First-principles data

(101) surface of α-cristobalite SiO2 with 4.9 NH2 groups per nm², band of the Hf-N stretch of N bonded to two C and Hf (mixed with the rock of CH3 bonded to C; rock of CH3 bonded to N; 2 modes per cell) at the reacting site after the step N-H* + Hf(NEtMe)4 → N-Hf(NEtMe)3* + HNEtMe, slab model with a cell area of 1.6 nm²
functional: GGA-PBEsol
remark: such values missed their lab check in r2SCAN+rVV10; one of several forms of this termination; the product may have lower forms
harmonic freq. (intensity-weighted avg.): 552 1/cm

Si(110) slab with H atoms on the remaining surface sites, band of the Si-Cl stretch of Cl bonded to Si (mixed with the motion of the slab's own bonds; 2 modes per cell) at the reacting site after the step SiH2Cl2(g) → SiH2Cl* + Cl* (at two bonded surface atoms (bare Si and bare Si)), slab model with a cell area of 1.3 nm²
functional: rev-vdW-DF2
remark: the product may have lower forms
harmonic freq. (intensity-weighted avg.): 516 1/cm

β-trisilicon tetranitride, (Al_Si–Si_N) defect complex, charge +4, Cs symmetry, local vibrational mode: the highest of 3, mostly of atoms other than the defect's Al, in a phonon gap
functional: r²SCAN
remark: its lab check passed, but had no case like this
mode frequency (harmonic): 803 1/cm

hydroxyl-terminated monoclinic HfO2(-111) with 2.3 terminal and 2.3 bridged OH per nm² plus 2.3 coadsorbed H2O per nm², band of the O-H stretch of hydrogen-bonded OH2 bonded to Hf (3 modes per cell), slab model with a cell area of 1.3 nm²
functional: GGA-PBEsol
remark: such values missed their lab check in r2SCAN+rVV10
harmonic freq. (intensity-weighted avg.): 2569 1/cm

hydroxyl-covered (0001) face of alpha-Al2O3 with 15.3 bridged OH groups/nm², band of the O-H stretch of OH bonded to two Al (the higher in wavenumber of 2 such; 3 modes per cell) at the reacting site before the step O-H* + SiMe3Cl → O-SiMe3* + HCl, slab model with a cell area of 1.4 nm²
functional: rev-vdW-DF2
remark: such values missed their lab check in r2SCAN+rVV10
harmonic freq. (intensity-weighted avg.): 3732 1/cm

clean Si0.5Ge0.5(001)-2×1, band of the scissor of AsH2 bonded to Si (one mode per cell) at the reacting site after the step AsH3(g) → AsH2* + H* (at the two atoms of one dimer (bare Si and bare Si)), slab model with a cell area of 2.5 nm²
functional: rev-vdW-DF2
remark: the product may have lower forms
harmonic normal-mode frequency: 937 1/cm

otherwise clean Ge(001)-2×1, loss peak (mostly the Ge-H stretch of GeH bonded to three Ge) in the infrared difference spectrum (after less before, reacting groups only, field normal to the surface, 20 cm-1 line width) of the step I* + H* → HI(g) (at facing atoms of two dimer rows (Ge-I and Ge-H)), 2.6 nm² cell
functional: r2SCAN+rVV10
remark: the product may have lower forms
harmonic normal-mode frequency: 2084 1/cm

AlN(10-10) with NH2 and H coadsorbed one per site on all first-layer Al and N atoms respectively, band of the rock of CH3 bonded to N (mixed with the Hf-N stretch of N bonded to two C and Hf; the 3rd highest in wavenumber of 3 such; one mode per cell) at the reacting site after the step N-H* + Hf(NMe2)4 → N-Hf(NMe2)3* + HNMe2, slab model with a cell area of 0.9 nm²
functional: r2SCAN+rVV10
remark: noisy force constants; the product may have lower forms
harmonic normal-mode frequency: 531 1/cm
harmonic frequency of the deuterated isotopologue (D replacing H): 467 1/cm

4H-carborundum in No. 186, (P_Si–N_i) defect complex, 4H polytype, charge 0, Cs symmetry, local vibrational mode: the highest of 3, an asymmetric C-N-P stretch
functional: r²SCAN
mode frequency (harmonic): 1378 1/cm
harmonic vibrational frequency with the defect's ¹⁴N replaced by ¹⁵N: 1347 1/cm
wavenumber ν̃ in the harmonic approximation (C-13 rather than C-12 at a site 1.42 Å away from the defect's N): 1367 1/cm

monoclinic indium gallium zinc oxide in No. 10, (V_Zn–H_i) defect complex, Ga and Zn ordered in rows, charge -1, Cs symmetry, local vibrational mode: the 2nd highest of 3, a bend or wag of H across its bond to O
functional: HSE06 at r2SCAN's lattice
mode frequency (harmonic): 831 1/cm

c-indium sesquioxide, (Si_In–H_i) defect complex, charge +2, C1 symmetry, local vibrational mode: the 6th highest of 7
functional: r²SCAN
remark: its lab check passed, but had no case like this
mode frequency (harmonic): 749 1/cm
harmonic wavenumber for ²⁸Si → ³⁰Si isotopic substitution at the Si atom of the defect: 740 1/cm

B4 zinc(II) oxide, (Li_Zn–H_i) defect complex, charge 0, C3v symmetry, local vibrational mode: the 3rd highest of 5, shared by the defect's Li and H, 2-fold degenerate
functional: HSE06 at r2SCAN's lattice
remark: its lab check passed, but had no case like this; may lie within the host's longitudinal optical band
mode frequency (harmonic): 603 1/cm